{"formula": "tetragonal Fe6SbSi", "sg": "P4/mmm", "xc": "PET-OMat-S (machine-learned potential)", "shear modulus (Hill average) [GPa]": 74.75, "Young's modulus (Hill average) [GPa]": 196.6, "elastic constant C11 [GPa]": 302.8, "elastic constant C12 [GPa]": 71.90, "elastic constant C13 [GPa]": 155.8, "elastic constant C33 [GPa]": 222.8}
{"formula": "monoclinic GeMoPt", "sg": "P2_1/m", "xc": "DFT (r2SCAN)", "remark": "without LO-TO splitting", "highest zone-center phonon frequency [cm⁻¹]": 252}